Relaxed structures from a DFT study of Zr on Ga's site in GaAl3P4 (P-43m)

They can include metastable forms and reference structures, such as a clean host or a free molecule. Learned potentials proposed many of the starting structures, and made any amorphous part.

A periodic cell (Al18Ga5P24Zr, charge -3), relaxed in DD-RSH-CAM:
48
Lattice="-5.4726 -5.4726 5.4726 -5.4726 5.4726 5.4726 -5.4726 0 -10.9453" pbc="T T T"
P -9.547 -1.352 -6.869
P -6.843 1.409 -6.837
Al -8.164 -2.723 -5.514
Ga -10.932 -0.037 -5.484
Ga -5.469 0.032 -5.491
Al -8.234 2.812 -5.507
P -9.459 -4.055 -4.088
P -6.82 -1.353 -4.114
P -9.542 1.364 -4.141
Al -10.928 -2.772 -2.785
Al -8.207 0.001 -2.759
Al -2.739 0.013 -2.77
Al -5.465 -2.724 -2.742
Al -13.653 -0.032 -2.749
Al -10.881 2.658 -2.712
P -6.835 -4.073 -1.363
P -9.578 -1.366 -1.391
P -4.088 -1.361 -1.377
P -12.287 1.321 -1.357
P -6.853 1.39 -1.385
P -9.567 4.11 -1.383
Al -8.205 -2.705 -0.015
Ga -10.921 -0.02 0.022
Ga -5.47 0.028 -0.014
Al -8.21 2.74 -0.003
Zr -0.261 -0.071 0.259
P -6.834 -1.353 1.349
P -9.584 -4.067 1.354
P -12.314 -1.371 1.386
P -9.563 1.382 1.385
P -4.127 1.412 1.365
P -6.86 4.11 1.359
Al -10.936 -2.715 2.737
Al -5.429 -2.725 2.693
Al -13.654 0.011 2.731
Al -8.184 0.007 2.734
Al -2.731 0.092 2.715
Al -5.454 2.814 2.76
P -6.859 -4.057 3.979
P -9.555 -1.364 4.1
P -6.809 1.369 4.08
Al -8.168 -2.777 5.45
Al -8.24 2.656 5.415
Ga -10.954 -0.007 5.454
P -6.83 -1.395 6.824
P -9.579 1.319 6.831
P -7.084 3.833 7.079
P -9.584 -1.269 9.578

A periodic cell (Al18Ga5P24Zr, charge -2, net moment 3 μB), relaxed in DD-RSH-CAM:
48
Lattice="-5.4726 -5.4726 5.4726 -5.4726 5.4726 5.4726 -5.4726 0 -10.9453" pbc="T T T"
P -6.831 1.348 -6.868
P -9.584 -1.374 -6.822
Al -8.194 -2.74 -5.451
Ga -5.458 0.012 -5.5
Al -8.176 2.697 -5.488
P -12.296 -1.373 -4.114
P -6.821 -1.346 -4.107
P -9.575 1.373 -4.104
P -9.51 -4.042 -4.035
P -12.405 3.993 -3.978
Al -2.749 0.005 -2.763
Al -10.92 -2.732 -2.725
Al -5.471 -2.724 -2.74
Al -13.655 -0.013 -2.749
Al -8.204 0.019 -2.744
Al -10.951 2.688 -2.695
P -14.935 -1.464 -1.456
P -6.828 -4.081 -1.351
P -4.077 -1.387 -1.384
P -9.572 -1.337 -1.357
P -6.839 1.385 -1.385
P -9.558 4.095 -1.382
P -12.321 1.34 -1.337
Al -8.211 -2.713 -0.009
Ga -10.942 0.005 0.035
Ga -5.455 -0.007 -0.043
Zr -0.059 -0.017 -0.042
Al -8.207 2.738 -0.007
P -9.584 -4.088 1.343
P -6.836 -1.337 1.335
P -4.09 1.357 1.335
P -12.328 -1.374 1.382
P -9.561 1.38 1.386
P -6.852 4.085 1.379
Al -10.948 -2.725 2.722
Al -5.478 -2.688 2.715
Al -8.192 -0.007 2.745
Al -2.764 -0.014 2.749
Al -5.444 2.724 2.72
Al -13.662 0.037 2.755
P -6.958 -3.977 3.975
P -9.605 -1.341 4.095
P -6.843 1.385 4.097
Al -8.222 -2.688 5.453
Ga -10.966 -0.004 5.492
Ga -5.481 -0.001 5.463
Al -8.219 2.718 5.5
P -9.593 1.353 6.861
